First-principles data

[BEEF-vdW] Nb2Ru3IrCo2 (Pmm2): density of electronic states g(E) within roughly 0.2 eV on either side of the Fermi level = 1.052 states/eV per atom
[r²SCAN] SbBi3 (Im-3m): density of electronic states g(E) within roughly 0.2 eV on either side of the Fermi level = 0.536 states/eV per atom
[GGA-PBEsol] Ti2V3Rh (R-3m): density of electronic states g(E) within roughly 0.2 eV on either side of the Fermi level = 0.670 states/eV per atom, modulus of rigidity (Hill average) = 70.53 GPa, isotropic Young's modulus in the Voigt–Reuss–Hill (VRH) scheme = 188.1 GPa, elastic modulus C11 = 262.5 GPa, elastic modulus C12 = 128.3 GPa, elastic modulus C13 = 154.5 GPa
[GGA-PBEsol] PtLi7 (Fm-3m), +2% biaxial strain in the (001) plane (remark: doubtful: the k-mesh, or the interpolation on it, may be too coarse): density of electronic states g(E) within roughly 0.2 eV on either side of the Fermi level = 0.357 states/eV per atom